First-principles data

| Formula | Space group | Method | Hole mass (along b) [m_e] |
|---|---|---|---|
| monoclinic C$_{10}$H$_{18}$MnN$_2$O$_8$ | P2$_1$/c | r2SCAN+rVV10 | 6.7 |